Calculated properties

CaF2-type CoSi2; DFT-PBE; density of states within about 0.2 eV of the Fermi level 0.339 states/eV per atom; mean Fermi velocity 7.524 10⁵ m/s
ordered Sn0.5Ge0.5 [R-3m, #166]; PBE+D3 (remark: doubtful); density of states within about 0.2 eV of the Fermi level 0.042 states/eV per atom
HfWC [P3m1], (11-20) surface, 7.7 Å film; DFT-PBEsol; density of states within about 0.2 eV of the Fermi level 0.699 states/eV per atom
Ca2N(11-20) [R-3m, #166], 5.4 Å thin film; r2SCAN+D4; density of states within about 0.2 eV of the Fermi level 0.571 states/eV per atom
NiTeSe(11-20) [P3m1, #156], 7.5 Å thin film; DFT-PBEsol; density of states within about 0.2 eV of the Fermi level 0.644 states/eV per atom
TaNb2C3(001) [Immm, #71], 14.3 Å thin film; DFT-PBE; density of states within about 0.2 eV of the Fermi level 0.402 states/eV per atom
NbW4 [I4/mmm]; DFT-PBEsol; density of states within about 0.2 eV of the Fermi level 0.340 states/eV per atom; shear modulus (Hill average) 139.9 GPa; Young's modulus (Hill average) 362.7 GPa; elastic constant C11 511.8 GPa; elastic constant C12 193.0 GPa; elastic constant C13 189.1 GPa
Ti, (10-10) surface slab, thickness ~10 Å, Ta replacing the outermost Ti atoms; RPBE; density of states within about 0.2 eV of the Fermi level 1.478 states/eV per atom
TiSi(010) [Cmmm, #65], 18.8 Å thin film; AM05; density of states within about 0.2 eV of the Fermi level 0.668 states/eV per atom
NiAl, (110) surface slab, thickness ~8 Å, Ga replacing the outermost Al atoms; DFT-PBE; density of states within about 0.2 eV of the Fermi level 0.528 states/eV per atom
TaGa3(100) [I4/mmm, #139], 9.5 Å thin film; DFT-r2SCAN; density of states within about 0.2 eV of the Fermi level 0.391 states/eV per atom
TiVTe4 [P2/m, #10], two-dimensional structure, 2 monolayers; DFT (LDA); density of states within about 0.2 eV of the Fermi level 0.662 states/eV per atom; spin polarisation near the Fermi level 32.38 %; largest spin moment on one atom 0.894 μB